Computed values

wurtzite ZnO(10$\bar{1}$0) with 8.9 H/nm² adsorbed on the bare surface, A = 1.34 nm² per surface cell
functional: r2SCAN+rVV10
remark: from a provisional projection
arithmetic mean of the H-Zn ICOHP over added H atoms bonded to 1 Zn: -3.07 eV
ICOBI-derived mean bond order of H–Zn bonds formed by added H having 1 Zn in the first coordination shell: 0.56